First-principles data

We ran DFT-r2SCAN on a Zn atom (bonded to 4 O; 3.08 Å from the defect) at an O vacancy with one H 4.0 Å away (charge -1; as H on metal; the missing O was bonded to 4 Zn; the metals nearest to the vacant site are In at 1.9 Å, Zn at 2.0 Å, Zn at 2.0 Å, Zn at 2.0 Å and In at 3.2 Å) in a-In-Zn-O (cation ratio In:Zn = 1:5) (remark: not checked against measurements; a learned potential made the glass; it may ionize in a larger cell; metals trap two of the electrons, and in HSE06 such forms are almost never as stable as charge +1; without the cell's charged background, about 0.2 eV higher per unit of positive charge; with the core hole its sign may differ) and found that its Zn 1s XPS binding energy shift (initial-state approximation) referenced to the mean of all Zn sites in the defect-free film is 0.14 eV and its Zn 1s BE shift (initial state only, same atom, defective minus pristine) is 0.25 eV.